Calculated properties

* Ga2IrO6 [P312]: DFT-r2SCAN energy change from FM to the most stable non-FM ordering -126 meV per magnetic atom
* K₂Fe₂VO₉P [C2/m, monoclinic]: r2SCAN+U energy change from FM to the most stable non-FM ordering -27 meV per magnetic atom